Compound; Space group; Case; Method; Remark; Result
MoSi2; No. 139; migration of the Re interstitial; r²SCAN; -; "magnetic moment of the rhenium atom in the minimum-energy configuration 0 Bohr magnetons; defect relaxation volume in the ground state 26.4 Å^3; nearest rhenium-silicon separation in the lowest-energy state 2.42 Å; nearest rhenium-molybdenum separation in the lowest-energy state 2.50 Å"
polar Pca2₁ phase of HfO2 with 3.12 cat.% Y and 3.12 cat.% P; -; zero stress, single Hf30YPO64 SQS, homogeneous polarization switching via Pbcm, O ions crossing the cation planes; r²SCAN+rVV10; -; "V‡ per cation site 32.60 Å^3; theoretical band-gap energy (at the transition state) 4.38 eV"
the reaction Ir(CH2CHCH2)3* + H* → Ir(CH2CHCH2)2* + CH3CHCH2* on Ir(211) precovered with 5.5 H per nm²; -; 1.82 nm² cell; r²SCAN+rVV10//rev-vdW-DF2; "the same calculation in rev-vdW-DF2 missed its lab check on clean surfaces' barriers; only an estimate, as no saddle converged"; reaction barrier referenced to the separately adsorbed reactants 1.25 eV
In-Ga-O in the amorphous phase (In:Ga at. ratio 1:2); -; "Ga atom (bonded to 6 O; 3.73 Å from the defect) at an O vacancy (charge 0; the missing O was bonded to 1 In and 2 Ga; nearest metals Ga at 1.6 Å, In at 1.7 Å, Ga at 1.9 Å, Ga at 3.0 Å and Ga at 3.4 Å)"; r²SCAN; "not checked against measurements; a learned potential made the glass; with the core hole its sign may differ"; "initial-state Ga 1s binding energy relative to the average for gallium in the defect-free film -0.04 eV; initial-state Ga 1s core-level shift (CLS) from the same atom's binding energy in the pristine structure 0.13 eV"
hydroxylated MgO(111), with 13.1 bridging OH per nm²; -; etch step *Mg + *OH + HI(g) → *Mg-I + H2O(g) (HI turning OH into H2O), 0.91 nm² cell; r²SCAN+rVV10; -; change in outward dipole moment per cell after the reaction step and removal of any gaseous product, relative to the surface before the step -1.01 e Å
hydroxylated hexagonal La2O3(0001), with 10.0 OH per nm²; -; "band of the Hf-O stretch of O bonded to Hf and three La (mixed with the La-O stretch of O bonded to Hf and three La; one mode per cell) at the reacting site before the step O-HfCl3* + H2O → O-HfCl2(OH)* + HCl (earlier: HfCl4 binds at O-H and loses Cl as HCl), 1.2 nm² cell"; GGA-PBEsol; one of several forms of this termination; avg. bond length (stretching bonds) 1.958 Å
α-cristobalite SiO2(101) with 4.9 single silanols per nm²; -; reaction O-H* + SbBr3 → O-SbBr2* + HBr (first ligand exchange), 1.63 nm² cell; transition-state theory on HSE06-D3(BJ)//r²SCAN+rVV10; "r2SCAN+rVV10 missed its lab check on barriers; a higher saddle may lie on the way; the products lie above the transition state"; "lg(k/s⁻¹), adsorbed state → TS, at 300 °C 5.7; lg(k/s⁻¹), adsorbed state → TS, at 400 °C 6.7"
splitting of surface-bound SiCl4 into surface-bound SiCl3 and one chlorine adatom on the Si termination of C54-TiSi2(111) precovered with C6H6 at an areal density of 1.7 nm⁻²; -; 1.82 nm² surface supercell; harmonic transition-state theory on RPBE//rev-vdW-DF2; may be too fast, as any rise to the separated fragments isn't counted; log10(sr) at 300 °C, with sr the reactive sticking coefficient without blocking by the layer -12.6
fluorinated monoclinic HfO2(001) surface with 7.6 bridging F atoms per nm²; -; Mo atom (bonded to 6 C) of intact adsorbed Mo(CO)6, surface concentration Γ = 0.95 nm⁻²; r²SCAN+rVV10; "one of several forms of this termination; the surface is metastable, as it has a lower form"; "smallest bond length d(Mo–C) 2.03 Å; maximum Mo–C bond length 2.08 Å; vertical distance above the highest heavy atom of the adsorbate-free surface 3.2 Å"
S-substitutional Ti in freestanding ML 2H-MoS2; -; -; HSE; "a charge is only barely stable; such values missed their lab check"; "E(0/-) - E_VBM 2.10 eV; E_CBM - E(0/-) 0.12 eV; CTL (0/-1) w.r.t. vacuum -4.28 eV"
zinc-blende GaSb; -; Y_{Ga} defect, neutral, Y relaxed off-center, resembling a vacancy-interstitial pair; r²SCAN + T-matrix; not checked against measurements; frequency of the lowest phonon-scattering resonance, sharp or broad, determined from scattering phase shifts 1.2 THz
Al7BN8; Cm; Sr on B's site, an ordered alloy; r²SCAN with HSE06 band edges; "a further charge may be stable; this method missed its lab check"; "most positive thermodynamically stable charge state 0.00 e; lowest stable net charge -1 e"
V_O–N pair near the SiO2/Al0.25Ga0.75N heterointerface on the polar faces; -; 1.0 Å inside a-SiO2, from interface 1, the metal face (0001) of Al0.25Ga0.75N against SiO2; HISS; "one site in one model; includes a wider rearrangement of the stack; not checked against measurements"; "passivation energy ΔE_pass w.r.t. molecular N2 at EF − E_VBM = Eg/2 in Al0.25Ga0.75N (< 0 if exothermic) 0.34 eV; ΔEr of passivation by NH3 releasing 3/2 H2 (ΔEr < 0 exothermic), EF = midgap of Al0.25Ga0.75N 1.57 eV"
amorphous Si3N4 functionalized with NH2 (4.3/nm²) and NH (4.3/nm²); -; "etch step (*N)SiF3 + HF(g) → *NH + SiF4(g) (HF breaking the last Si-N back bond; once the site has reacted with 2 HF), Si site with initial Si-F bond lengths of 1.57, 1.58 and 1.59 Å and Si-N of 1.68 Å, cleavage of the 1.68 Å bond, 1.16 nm² surface cell"; RPBE//r²SCAN+rVV10; "not checked against measurements; one patch of a glass that a learned potential made; one site of one small amorphous model; the reference surface relaxed to a lower form; the surface is metastable, as it has a lower form"; pre-reaction adsorption energy (negative = favorable) -0.46 eV
amorphous In-Ga-Zn oxide (In:Ga:Zn = 1:3:6); -; "O atom (bonded to 1 In, 1 Ga and 1 Zn; 4.00 Å from the defect) at an O vacancy holding two H (charge 0; as two H on metals; the missing O was bonded to 1 Ga and 3 Zn; nearest metals Ga at 1.6 Å, Zn at 2.1 Å, Zn at 2.2 Å, Zn at 2.7 Å and Zn at 3.4 Å)"; LAK on r²SCAN geometries; "such values missed their lab check; a learned potential made the glass"; ¹⁷O NMR quadrupolar coupling parameter C_Q 3.78 MHz
Ga diffusion along the Cu(111)/N-terminated WC-type TaN(0001) coincidence interface; -; domain-matched at 4:3 surface unit cells, 30° twist, TaN carrying strains of -0.6% and -0.6%; GGA-PBEsol; "the same calculation in r2SCAN missed its lab check; an idealized interface"; "energy of substitutional Ga above the most favourable Ga configuration there 0.00 eV; ΔE(Ga_Cu–V_Cu) vs. the lowest-energy Ga configuration there 0.35 eV"